First-principles data

With r2SCAN+rVV10, we obtain for SrAg8Al4 (#139) a shear elastic modulus of 33 GPa and an E of 90 GPa. Calculations on MgIn2Te4 (I-4) (face: (1 0 2)) with a search for surface states (r2SCAN+rVV10) yield a theoretical portion of the bandgap spanned by surface states of 0.46 eV, a theoretical in-gap extent of occupied surface states above the bulk VBM of 0.46 eV and a theoretical extension of empty surface states into the gap from the conduction band edge of 0.00 eV. With r2SCAN, we obtain for Sc11Cu4Al9 (Cmmm) a volume per atom of 18.3 Å³ per atom. Calculations on Ni5Rh3 (#65) with r2SCAN yield a maximum on-site magnetic moment of 0.98 μB, a saturation magnetization of 0.86 T, an absolute DOS spin polarization at EF of 64 % and an E(lowest non-FM order) − E(FM) of 57 meV per magnetic atom.